Computed values

With PBEsol, we obtain for cubic Ba2BiTaO6 [Fm-3m, cubic] an energy relative to the Pmm2 structure of -108.3 meV/atom.